First-principles data

1. triclinic MgGa3SnP5 (#1): DFT-r2SCAN volume 22.0 Å³/atom
2. tetragonal Mn4Ni9Cd8 (#83): DFT-r2SCAN volume 16.2 Å³/atom
3. tetragonal Ba2MgH2O2 (#139): DFT-HSE06 volume 16.7 Å³/atom
4. Zr2Ru4PbSn (P4/mmm), (112) surface: DFT-r2SCAN vacuum work function 4.09 eV
5. orthorhombic RbKSc18Zr8O4 (#25): DFT-r2SCAN formation energy from the elements -0.71 eV atom⁻¹
6. cubic KBaAlMoO6 (#216), (211) slab: DFT-r2SCAN E_surf 1.07 J/m²
7. rhombohedral MoO3 (#148): r2SCAN+U formation energy from the elements -1.90 eV atom⁻¹ [experimental value: MoO3 (orthorhombic, Pnma): formation enthalpy = -745 kJ/mol (298 K)]
8. hexagonal La3NiAlO7 (#173): DFT-r2SCAN formation energy from the elements -3.21 eV atom⁻¹